## F on O's site in amorphous InGaZnO4 of low density (5.24 g/cm³), at an O site originally bonded to Ga at 1.87 Å, In at 2.11 Å, In at 2.15 Å
HSE results
remark: a learned potential made the glass; not checked against measurements; one site in one model
reaction energy for filling the oxygen vacancy with ½F₂ (charge state 0 → +1, Fermi level at the CBM, negative if favorable): -3.74 eV
reaction energy for filling the oxygen vacancy with ½F₂ (charge state +2 → +1, Fermi level at the CBM, negative if favorable): -4.41 eV